Si(111) with one H atom bonded to every first-layer Si atom, reaction Si-H* + HfCl4 → Si-HfCl3* + HCl (ligand exchange on a hydrogen-ended surface), periodic surface cell, 1.15 nm² by r²SCAN+rVV10 (remark: not checked against measurements) → activation barrier (from the adsorbed state) 2.05 eV, transition-state energy (relative to the separated reactants) 1.70 eV, reverse barrier (from the adsorbed products) 0.35 eV, overall barrier (largest rise from any state to a later one, desorption included) 2.05 eV
H-Ge(111) surface with each top Ge atom singly terminated, etch step (*Ge)3GeF + H2O(g) → (*Ge)2GeF(OH) + *GeH (H2O breaking the Ge-Ge back bond), supercell cross-section 1.25 nm² by HSE06-D3(BJ)//r²SCAN+rVV10 (remark: r2SCAN+rVV10 missed its lab check on barriers) → activation barrier (from the adsorbed state) 2.10 eV, transition-state energy (relative to the separated reactants) 1.80 eV, reverse barrier 1.11 eV
Cu (111), bare, reaction HfCl4 → HfCl3* + Cl*, simulation cell cross-section 0.88 nm² by rev-vdW-DF2//r²SCAN+rVV10 (remark: r2SCAN+rVV10 missed its lab check on barriers) → activation barrier (from the adsorbed state) 0.08 eV, transition-state energy (relative to the separated reactants) -0.64 eV
α-cristobalite SiO2(101) with 4.9 single Si-OH groups per nm², reaction O-SiMe3* + H → O-SiMe2(CH2)* + H2 (hydrogen abstraction by a radical; following O-H* + SiMe3(NMe2) → O-SiMe3* + HNMe2; the grafted Si is bonded to one O of the surface), periodic surface cell, 1.63 nm² by r²SCAN+rVV10 (remark: not checked against measurements) → activation barrier (from the adsorbed state) 0.23 eV, transition-state energy (relative to the separated reactants) 0.19 eV, reverse barrier (from the adsorbed products) 0.43 eV, overall barrier (largest rise from any state to a later one, desorption included) 0.23 eV
fluorinated α-Al2O3(0001), with 10.2 F per nm², ligand transfer F* + SiCl2(CH3)2 → Cl* + SiFCl(CH3)2, which hands Cl to a top Al atom (originally bonded to 2 O and 2 F), 1.37 nm² cell by RPBE//r²SCAN+rVV10 (remark: r2SCAN+rVV10 missed its lab check on barriers; the starting site has a lower form) → activation barrier (from the adsorbed state) 0.59 eV, transition-state energy (relative to the separated reactants) 0.81 eV, reverse barrier (from the adsorbed products) 0.31 eV, overall barrier (largest rise from any state to a later one, desorption included) 0.81 eV
β-Si3N4(0001) with OH and NH coverages of 6.0 and 6.0 nm⁻², etch step (*N)2(*NH)SiF + HF(g) + NH3(g) → (*N)(*NH)SiF2 + *NH + NH3(g) (HF breaking the Si-N back bond (to *N), with NH3 as the proton's relay), supercell cross-section 1.50 nm² by RPBE//r²SCAN+rVV10 (remark: r2SCAN+rVV10 missed its lab check on barriers; the surface is metastable, as it has a lower form) → activation barrier (from the adsorbed state) 1.32 eV, transition-state energy (relative to the separated reactants) 0.56 eV, reverse barrier (from the adsorbed products) -0.01 eV
otherwise H-terminated Si(001)-(2×1), reaction SiHCl3(g) → SiHCl2* + Cl* (dissociative adsorption) at neighbouring atoms of two dimers in one row (bare Ge and bare Ge), periodic surface cell, 2.36 nm² by rev-vdW-DF2//r²SCAN+rVV10 (remark: r2SCAN+rVV10 missed its lab check on barriers) → activation barrier (from the adsorbed state) 0.15 eV, transition-state energy (relative to the separated reactants) -0.26 eV, reverse barrier 1.61 eV, overall barrier (largest rise from any state to a later one) 0.15 eV
bare Mo(110) facet, reaction TiCl2* → TiCl* + Cl* (further dissociation; following TiCl4 → TiCl3* + Cl* and then TiCl3* → TiCl2* + Cl*; the grafted Ti is bonded to four Mo of the surface), periodic surface cell, 1.12 nm² by RPBE//r²SCAN+rVV10 (remark: not checked against measurements) → activation barrier (from the start of the path) 0.51 eV, reverse barrier 0.00 eV
W (110), bare, reaction MoO2(acac)2 → MoO(acac)2* + O* (MoO2(acac)2 = bis(acetylacetonato)dioxomolybdenum), simulation cell cross-section 1.48 nm² by optB88-vdW//r²SCAN+rVV10 (remark: r2SCAN+rVV10 missed its lab check on barriers; a higher saddle may lie on the way; other bonds change too; the adsorbed molecule has a nearly broken bond; the saddle may be that of another motion) → activation barrier (from the adsorbed state) -0.21 eV
clean TiN(100), reaction MoOCl4 → MoOCl3* + Cl* at a full inhibitor layer of acetylacetone (enol) (bound by Hacac → C5H7O2* + ½ H2; 3.4 per nm²), simulation cell cross-section 1.78 nm² by rev-vdW-DF2//r²SCAN+rVV10 (remark: not checked against measurements; its electronic state is in doubt; the adsorbed precursor is ionized, so this holds only at about one per cell) → activation barrier (from the adsorbed state) 1.68 eV
Al(111) with 3.6 F per nm² on its terrace, etch step *AlF2 + *F → AlF3(g) (the Al is an adatom, and takes F from the terrace), 1.10 nm² cell by RPBE//r²SCAN+rVV10 (remark: not checked against measurements; a higher saddle may lie on the way) → activation barrier -0.13 eV, reverse barrier (from the adsorbed products) 0.36 eV, overall barrier (largest rise from any state to a later one, desorption included) 0.45 eV
adsorbate-free NiSi(010) (space group Pnma, shortest lattice parameter b), etch step NF3(g) → F (on 1 Si) + NF2 (on 1 Si) (NF3 breaking its N-F bond), 1.13 nm^2 surface supercell by rev-vdW-DF2//r²SCAN+rVV10 (remark: not checked against measurements; the surface is metastable, as it has a lower form) → activation barrier (from the adsorbed state) 0.00 eV, transition-state energy (relative to the separated reactants) -0.26 eV, reverse barrier 3.99 eV, overall barrier (largest rise from any state to a later one) 0.00 eV